Calculated properties

According to PBE+D3(BJ), Nb substituting for W (site 1 of 2) in W2MoReS8 in Pmm2 (1 in 4) has a density of states within about 0.4 eV of the Fermi level of 0.134 states/eV per atom.
At the r²SCAN level, a C dopant on a N site (site 1 of 3) in HfZr<sub>5</sub>N<sub>6</sub> in #187 (5.56% C substitution) shows a density of states within about 0.4 eV of the Fermi level of 0.250 states/eV per atom.
According to r²SCAN, PtSn<sub>4</sub> in #68 has a density of states within about 0.4 eV of the Fermi level of 0.309 states/eV per atom.
According to GGA-PBE, BaSrZrNbO<sub>6</sub> in #216 (remark: doubtful) has a density of states within about 0.4 eV of the Fermi level of 0.194 states/eV per atom.
At the GGA-PBEsol level, Zn substituting for Al (next to 2 Al, 3 As and 3 P) in In2Al4PAs5 in P3m1 (1 in 12) shows a density of states within about 0.4 eV of the Fermi level of 0.350 states/eV per atom.
According to revPBE, TiVO<sub>4</sub> in #1 has a density of states within about 0.4 eV of the Fermi level of 0.349 states/eV per atom, a spin polarisation near the Fermi level of 93.76 % and a largest spin moment on one atom of 0.945 μB.
According to GGA-PBEsol, a neutral Si vacancy in Ni2Si in Pnma (24-atom cell) has a density of states within about 0.4 eV of the Fermi level of 0.482 states/eV per atom.
According to r2SCAN+rVV10, ordered Ti<sub>0.5</sub>Zr<sub>0.5</sub>Si<sub>2</sub> in #6 has a density of states within about 0.4 eV of the Fermi level of 0.249 states/eV per atom.
According to GGA-PBEsol, ordered Hf<sub>0.5</sub>Zr<sub>0.5</sub>Si in #31 has a density of states within about 0.4 eV of the Fermi level of 0.291 states/eV per atom.
According to r2SCAN+rVV10, a neutral Ti interstitial in TiPtSe2Te2 in Pm (24-atom cell) has a density of states within about 0.4 eV of the Fermi level of 0.323 states/eV per atom.
At the PBE+SOC level, HfZrZn2 in Cmm2 shows a density of states within about 0.4 eV of the Fermi level of 0.656 states/eV per atom.
According to r²SCAN, TbYGa<sub>4</sub> in #191 (remark: doubtful) has a density of states within about 0.4 eV of the Fermi level of 0.734 states/eV per atom and a spin polarisation near the Fermi level of -49.00 %.